{"compound": "Mg6Zn3Ga", "space_group": "P63mc, #186", "method": "DFT (r2SCAN)", "enthalpy of formation [eV/atom]": -0.10}
{"compound": "TaP (tantalum phosphide)", "space_group": "P-6m2, #187", "method": "DFT (r2SCAN)", "enthalpy of formation [eV/atom]": -1.02}
{"compound": "CsSnBi", "space_group": "C2221, #20", "method": "DFT (r2SCAN)", "enthalpy of formation [eV/atom]": -0.39}
{"compound": "Pb2SeS", "space_group": "R-3m, #166", "method": "hybrid DFT (HSE06)", "enthalpy of formation [eV/atom]": -0.58}